Computed values

| compound | symmetry | case | theory | antisite fraction at 1000 K from an MLIP-based cluster expansion [%] | ordering energy ΔE_ord (CE trained on ML potential energies) [meV/atom] |
|---|---|---|---|---|---|
| Mg4HgSe5 | I-4m2 | pair: Hg Mg | PET-MAD, in a cluster expansion on structures that the potential relaxed and DFT didn't | 80 | 0.0 |
| Co2TiSi | Fm-3m | pair: Si Ti | PET-OMATPES, in a cluster expansion on structures that the potential relaxed and DFT didn't | 0.0 | 198 |